Calculated properties

## β-Si₃N₄(0001) with 6.0 NH₂/nm² and 6.0 NH/nm², band of the rock of NH2 bonded to Si (mixed with the Si-N stretch of NH2 bonded to Si; the higher in wavenumber of 2 such; 4 modes per cell) at the reacting site after the step N-MoF5* + NH3 → N-MoF4(NH2)* + HF (earlier: MoF6 binds at N-H and loses F as HF; one surface proton had also moved), simulation cell of 1.5 nm²
r²SCAN+rVV10 results
remark: not checked against measurements; the product may have lower forms; less sure, as it couples to atoms that were held
infrared intensity per cell for polarization perpendicular to the surface: 33 km/mol

## Hf/C co-doped Al₀.₇₅Sc₀.₂₅N (2.08% Hf on metal sites, 2.08% C on anion sites) constrained to the flat-layered hexagonal geometry, stress-free, Al₃₅Sc₁₂HfCN₄₇ SQS supercell, one configuration
r²SCAN results
remark: not checked against measurements
relative energy with respect to the wurtzite phase: 114.2 meV per formula unit